Calculated properties

Calculations on an O atom (in CH2O2; bonded to C, and to Si of the surface) of reacted HCOOH (inserted into a surface Si-Si bond) on silicon (100) surface in the 2×1 reconstruction with one fluorine atom bonded to each dimer atom (adsorbed at an areal density of 0.85/nm²) with HSE06 ΔSCF on r2SCAN+rVV10 geometries (remark: not checked against measurements; other products may be lower) yield a core-level O 1s binding-energy shift (relative to O bonded to C in gaseous HCOOH) of -0.66 eV. With r2SCAN+rVV10//rev-vdW-DF2, we obtain for CH3 on Al-terminated θ-CuAl2(001) at an hfac precoverage of 2.2 per nm² (1.83 nm² cell, hfac: hexafluoroacetylacetonate) (remark: the same calculation in rev-vdW-DF2 missed its lab check on clean surfaces; the surface itself rearranges; the layer rearranges into a lower form than its reference; the search may have missed a lower arrangement of the layer) an adsorption energy (negative if bound) of -2.06 eV. With LAK on r2SCAN geometries, we obtain for an O atom (bonded to 1 In, 1 Ga and 1 Zn; 3.57 Å from the defect) at an O vacancy (charge +2; the missing O was bonded to 1 In and 2 Zn; nearest metals Zn at 1.9 Å, Zn at 2.2 Å, Zn at 2.6 Å, In at 3.0 Å and In at 3.4 Å) in a-InGaZnO (In:Ga:Zn = 1:1:4) (remark: such values missed their lab check; a learned potential made the glass) a quadrupole coupling C_Q of ¹⁷O of 3.71 MHz. Calculations on an O atom (bonded to 2 In and 1 Ga; 3.19 Å from the defect) at an O vacancy (charge 0; the missing O was bonded to 3 In and 1 Ga; nearest metals In at 1.7 Å, In at 2.0 Å, In at 2.4 Å, Ga at 2.4 Å and Ga at 3.4 Å) in In-Ga-O in the amorphous phase (In:Ga at. ratio 1:1) with r²SCAN (remark: not checked against measurements; a learned potential made the glass; with the core hole its sign may differ) yield an initial-state O 1s binding-energy shift (relative to its element's mean in the defect-free film) of 0.03 eV and an initial-state O 1s binding-energy shift (relative to the same atom without the defect) of -0.18 eV. With optB86b-vdW on r2SCAN geometries, we obtain for Bi diffusion by exchange with a vacancy in hexagonal HfB2 [P6/mmm] (Hf-site substitutional–vacancy pair, vacancy also on the Hf site) (remark: the same calculation in r2SCAN missed its lab check; may not be converged with the cell's size; an upper bound) an activation energy of diffusion at a fixed vacancy concentration of 5.34 eV. Calculations on P on Si's site next to Y on Hf's site in HfSiO4 [I41/amd] (charge +1, spin 1/2, about Cs symmetry, nucleus: Si with 4 O at 1.59 to 1.69 Å, 1.69 Å from the atom with the most spin) with DD-PBE0 on HSE06 geometries (remark: the isotropic part lacks core polarization) yield an isotropic ²⁹Si hyperfine coupling a of 27.9 MHz and an axial ²⁹Si hyperfine coupling b (A∥ = a + 2b) of 1.08 MHz. With ωB97M-V//r2SCAN+rVV10, we obtain for W(NtBu)2(NMe2)2 adsorbed on Ge(100)-(2×1), with one OH and one H on each dimer, and every OH on the same side of the row (0.39 intact molecules per nm²) (remark: not checked against measurements) an adsorption energy (negative if bound) of -0.94 eV. Calculations on O-site vacancy in 2:1 In:Al amorphous oxide (cation atomic ratio) (mean value over the sites) with r²SCAN (remark: a learned potential made the glass; not checked against measurements; the RPA puts such levels lower in energy; leaves out sites that trap nothing, so probably too deep for the whole film; some of its traps are shallow in r2SCAN, and may ionise in a larger cell) yield a transition level below conduction band (+2/0) of -0.38 eV, a transition level below conduction band (+2/0, after any downhill hop at each charge) of -0.46 eV and a transition level below conduction band (+2/0, with both charges kept at one site) of -0.03 eV. With r2SCAN + T-matrix and Boltzmann transport, we obtain for a H_P center in zinc blende BP (off-centre H configuration, q = +2, n_def = 1 × 10^20 cm^-3, phonon–electron scattering omitted) (remark: this method missed its lab check on dopants that give free carriers) a mean phonon-defect scattering rate from the force-constant change alone (1.5 THz) of 0.37 ns⁻¹, a mean phonon-defect scattering rate from the force-constant change alone (2 THz) of 1.3 ns⁻¹, a mean phonon-defect scattering rate from the force-constant change alone (3 THz) of 16 ns⁻¹, a mean phonon-defect scattering rate from the force-constant change alone (4 THz) of 86 ns⁻¹, a mean phonon-defect scattering rate from the force-constant change alone (6 THz) of 190 ns⁻¹ and a mean phonon-defect scattering rate from the force-constant change alone (8 THz) of 200 ns⁻¹. Calculations on C-doped tetragonal (P42/nmc) Hf0.5Zr0.5O2 with C on 1.56% of anion sites and charge-compensating O vacancies on 1.56% of O sites (no applied stress, one SQS realization with cell contents Hf16Zr16CO62) with HSE (remark: not checked against measurements; the tetragonal cell is distorted, and is tetragonal only on average) yield a shortest edge of the pseudocubic cell of 5.084 Å, a middle edge of the pseudocubic cell of 5.084 Å and a longest edge of the pseudocubic cell of 5.176 Å. With HSE, we obtain for interstitial titanium close to the interface of SiO2 with the (001) face of silicon (model 2) (1.0 Å into the Si from interface 1, bonded to 3 O + 1 Si at charge +2, bonded to 3 O + 1 Si at charge -1, Fermi level at the VBM of Si, against hcp Ti) (remark: one site in one model; not converged with the cell's size; a hybrid's energy for a metal is a doubtful reference; not checked against measurements) a formation energy (charge +2) of -0.04 eV. Calculations on H interstitial migration in tetragonal TiTaN2 [I4_1/amd] (quantum tunneling not included, direction of highest diffusivity, lying in the (001) plane) with RPBE + harmonic transition-state theory on rescaled r2SCAN geometries and vibrations (remark: not checked against measurements; the real crystal is probably full of vacancies, unlike this ideal one; most of the impurity would be trapped at vacancies, so a measured diffusivity would be lower) yield a log10 of the diffusivity in m²/s (100 °C) of -15.1, a log10 of the diffusivity in m²/s (400 °C) of -11.2, a log10 of the diffusivity in m²/s (800 °C) of -9.4, an activation energy of diffusion (Arrhenius slope at 400 °C) of 0.65 eV and a log10 of the diffusion prefactor D0 in m²/s (400 °C) of -6.4. With r2SCAN + harmonic transition-state theory, we obtain for an O vacancy near the interface of SiO2 on Si0.75Ge0.25(001) strained to Si (5.7 Å into the amorphous SiO2 from interface 1, total charge 0, reaction: Si-Si + HF → Si-F + H-Si) (remark: one path at one site in one model; the reactants have a lower arrangement; only H's modes are counted; no tunnelling; not checked against measurements) a kinetic isotope effect on the forward rate, hydrogen over deuterium (at 125 °C) of 4.0 and a kinetic isotope effect on the forward rate, hydrogen over deuterium (at 400 °C) of 2.4. With HSE, we obtain for a Si vacancy near the interface of Si2N2O on Si(001) (5.0 Å into the Si from interface 2, at a site bonded to 4 Si) (remark: one site in one model; one charge is only metastable; a nearby site is lower; a lower state of another sort isn't counted; its rebonding leaves an atom further out short of a bond; not converged with the cell's size; this method missed its lab check) a transition level above valence band of amorphous Si2N2O (+1/0) of 1.75 eV and a transition level below conduction band of amorphous Si2N2O (+1/0) of 3.26 eV. With PBEsol on r2SCAN geometries, we obtain for a single interstitial Pt atom in a-Si3N4 (charge q = +2, EF − E_VBM = Eg/2, mean of the per-cell minimum-energy sites) (remark: not checked against measurements; a learned potential made the glass; the guest binds to a flaw of the glass in some cells) a solution energy (against bulk Pt) of 3.14 eV and a solution energy (against a free Pt atom) of -3.28 eV. Calculations on CH2CN adsorbed on Hf/N-terminated HfN(100) with optB88-vdW//rev-vdW-DF2 (remark: the same calculation in rev-vdW-DF2 missed its lab check) yield a formation energy (against CH4(g), NH3(g) and H2(g)) of 1.43 eV. Calculations on Gd_Hf–V_O pair at the 180° (100) DW in polar o-phase HfO2 (Pca2_1) (tetragonal pattern inverted, polar layers in register, defect in charge state +1 at (0, 0, 0) and (0.25, -0.25, 0.25) (non-polar parent cell), 3-fold O site, wall coverage 1 per 51 Å²) with LDA on r2SCAN+rVV10 geometries (remark: not checked against measurements; uncorrected for its images' field, which can attract the wall) yield a size of its energy difference between the two domains of 0.015 eV. Calculations on gaseous Ru(MeCp)(NH2) (name: amido(methylcyclopentadienyl)ruthenium) with binary-encounter-Bethe (BEB) theory on G0W0 levels//ωB97X-D3(BJ) (remark: not checked against measurements) yield a total electron-impact ionization cross section at 50 eV of 25.2 Å², a total electron-impact ionization cross section at 70 eV of 26.2 Å², a total electron-impact ionization cross section at 100 eV of 25.3 Å², a total electron-impact ionization cross section at 200 eV of 20.0 Å², a total electron-impact ionization cross section at 500 eV of 11.7 Å² and a total electron-impact ionization cross section at 1000 eV of 7.08 Å². Calculations on the ligand transfer F* + SiHCl(CH3)2 → H* + SiFCl(CH3)2, which hands H to a top Ga atom (originally bonded to 5 F) on fivefold-coordinated site on GaF3(01-12) (2.01 nm² slab cell) with transition-state theory on HSE06-D3(BJ)//r2SCAN+rVV10 (remark: r2SCAN+rVV10 missed its lab check on barriers; a lower path may exist) yield a log10 of the rate of crossing the barrier in s⁻¹ (from the gas at 1 Torr, per free site, 150 °C) of -0.4, a log10 of the rate of crossing the barrier in s⁻¹ (from the gas at 1 Torr, per free site, 250 °C) of -0.4, a log10 of the rate of crossing the barrier in s⁻¹ (from the gas at 1 Torr, per free site, 350 °C) of -0.4, a log10 of the rate constant of crossing the barrier in s⁻¹ (from the adsorbed state, 150 °C) of -0.2, a log10 of the rate constant of crossing the barrier in s⁻¹ (from the adsorbed state, 250 °C) of 2.1 and a log10 of the rate constant of crossing the barrier in s⁻¹ (from the adsorbed state, 350 °C) of 3.7. Calculations on a Si atom (in C2H6Si; bonded to 2 C, and to 3 Ta of the surface) of reacted SiMe3Cl (split into C2H6Si (on Ta), CH3 (on Ta) and Cl (on Ta)) on bare θ-TaN(0001), ending in Ta (adsorbed at an areal density of 1.12/nm²) with r2SCAN ΔSCF on r2SCAN+rVV10 geometries (remark: not checked against measurements; the surface is metastable, as it has a lower form; other products may be lower) yield a core-level Si 2p3/2 binding-energy shift (relative to Si bonded to 3 C and Cl in gaseous SiMe3Cl, after adding the adsorbate-free surface's work function) of -2.43 eV, an initial-state part of the Si 2p3/2 shift (relative to Si bonded to 3 C and Cl in gaseous SiMe3Cl, after adding the adsorbate-free surface's work function) of 1.01 eV and a final-state (screening) part of the Si 2p3/2 shift (relative to Si bonded to 3 C and Cl in gaseous SiMe3Cl, after adding the adsorbate-free surface's work function) of -3.44 eV. Calculations on the F_O-Li_Zn associate in monoclinic InGaZnO4 [P2/m] (cation-ordered model, O sublattice site surrounded by 3 In + 1 Zn at 2.12 Å on average, spin moment 1 μB at charge +1 and 0 μB at charge 0, higher-energy local minimum at charge +1) with HSE yield a transition level above valence band (+1/0) of 0.20 eV and a transition level below conduction band (+1/0) of 2.82 eV. Calculations on an O atom (bonded to N, and to Cu of the surface) of intact adsorbed Co(CO)3(NO) on bare (111)-oriented copper surface (adsorbed at an areal density of 1.14/nm²) with RPBE ΔSCF on r2SCAN+rVV10 geometries (remark: its lab check passed, but had no case like this) yield a core-level O 1s binding energy (from the Fermi level, calibrated to one measured line) of 530.38 eV. With optB88-vdW on rev-vdW-DF2 geometries, we obtain for an ordered monolayer of the carboxylic acid C5H10O2 (R-COOH → RCOO* + ½ H2, R = butyl) on bare (111)-oriented platinum surface (remark: not checked against measurements; a small difference, which magnifies errors) a reaction energy per added molecule (on going from 3.75 to 4.28 per nm², negative if favourable) of -1.4 eV and a reaction energy per added molecule (on going from 4.28 to 5.00 per nm², negative if favourable) of 0.0 eV. Calculations on C on S's site next to Re on Mo's site in 2H-MoS2 [P63/mmc] (2H polytype, at the measured lattice, charge +1, Cs symmetry) with RPBE yield a bond length C-Re (at the defect) of 2.011 Å. Calculations on a free-standing (100) slab of antipolar orthorhombic (Pbca) Hf0.5Zr0.5O2 with 5 cation layers (indices based on a 10.0 × 5.2 × 5.1 Å unit cell, layered Hf/Zr ordering, bare surfaces) with r2SCAN on r2SCAN+rVV10 geometries (remark: not checked against measurements; it may have no barrier to the lower form; only metastable) yield a surface energy (mean of both faces) of 2.1 J/m2, an energy relative to the bulk monoclinic (P21/c) phase of 723.3 meV per cation and a magnitude of the difference between its faces' vacuum levels of 0.30 eV. Calculations on a Zn atom (bonded to 4 O; 3.93 Å from the defect) at an O vacancy holding two H (charge 0; as two H on metals; the missing O was bonded to 3 In; nearest metals In at 2.1 Å, In at 2.2 Å, In at 2.2 Å, In at 3.0 Å and In at 3.4 Å) in a-InGaZnO (In:Ga:Zn = 4:1:1) with r²SCAN (remark: such values missed their lab check; a learned potential made the glass) yield a quadrupole coupling C_Q of ⁶⁷Zn of -18.0 MHz and a field-gradient asymmetry η of 0.55. With r2SCAN ΔSCF on r2SCAN+rVV10 geometries, we obtain for an O atom (bonded to C and Ti) of intact adsorbed Ti(OiPr)4 on bare Mo(110) (coverage 0.65 per nm²) (remark: not checked against measurements; the hole is probably overscreened in this small cell; a charge-transfer final state, so the main line may lie higher) a core-level O 1s binding-energy shift (relative to O bonded to C and Ti in gaseous Ti(OiPr)4, after adding the adsorbate-free surface's work function) of -0.11 eV and a final-state (screening) part of the O 1s shift (relative to O bonded to C and Ti in gaseous Ti(OiPr)4, after adding the adsorbate-free surface's work function) of -1.95 eV. With r2SCAN+rVV10 on r2SCAN geometries, we obtain for cleavage through a sheet of interstitial H in the (100) plane of Ga2O3 [C2/m] (β-gallia-type structure, axes b < c < a, β = 104°, 5.64 H per nm² or 1 per primitive cell of the plane, neutral cell, cut between atomic planes 1.83 Å apart, with O outermost on both sides) (remark: not checked against measurements) a change in the rigid work of separation per H atom (from the pure crystal's) of -0.70 eV, a peak traction (in rigid separation, estimated at r2SCAN's peak opening) of 10.5 GPa and a relative change in the peak traction (from the pure crystal's, estimated at r2SCAN's peak opening) of -40.3 %. Calculations on the reaction N-H* + SiH3(NEt2) → N-SiH3* + HNEt2 (first ligand exchange) on β-Si3N4(0001) (NH2: 6.0/nm², NH: 6.0/nm²) (A_cell = 1.50 nm²) with r2SCAN+rVV10 yield a zero-point correction to the activation barrier (from the adsorbed state) of -0.09 eV, a zero-point correction to the transition-state energy (relative to the separated reactants) of -0.08 eV, a zero-point correction to the adsorption energy before reaction of 0.01 eV and a zero-point correction to the reaction energy (from the separated reactants to the separated products) of 0.01 eV. With harmonic transition-state theory on RPBE//rev-vdW-DF2, we obtain for AlClF* → AlF* + Cl* on the Al-terminated D0₂₃ ZrAl3(110) surface a log10 of the forward rate constant in s⁻¹ (200 °C) of 9.1, a log10 of the forward rate constant in s⁻¹ (300 °C) of 9.8, a log10 of the forward rate constant in s⁻¹ (400 °C) of 10.3 and a log10 of the backward rate constant in s⁻¹ (300 °C, per site at unit coverages) of 10.9. Calculations on an O atom (neighbours Ga at 1.82 Å (which has 4 O), Ga at 1.85 Å (4 O), Zn at 2.22 Å (5 O)) in a-InGaZnO (In:Ga:Zn = 1:4:1) (non-defective cell, melt-quench realization 5) with LAK ΔSCF on r2SCAN geometries (remark: not checked against measurements; a learned potential made the glass) yield a core-level O 1s binding-energy shift (relative to its element's mean in the defect-free film) of 0.36 eV. Calculations on an O atom (of a hydroxyl; neighbours In at 2.28 Å (which has 6 O), In at 2.29 Å (6 O), In at 2.45 Å (6 O); H at 0.996 Å; 1.0 Å from the defect) at interstitial H (charge -1; as a hydroxyl; nearest metals In at 2.6 Å, In at 2.8 Å, In at 2.8 Å, In at 2.8 Å and In at 2.8 Å) in amorphous In-Zn oxide (In:Zn = 5:1) with r2SCAN ΔSCF (remark: a learned potential made the glass; it may ionize in a larger cell; metals trap two of the electrons, and in HSE06 such forms are almost never as stable as charge +1; includes a lasting rearrangement of the glass; without the cell's charged background, about 0.2 eV higher per unit of positive charge) yield a core-level O 1s binding-energy shift (relative to its element's mean in the defect-free film) of 1.15 eV.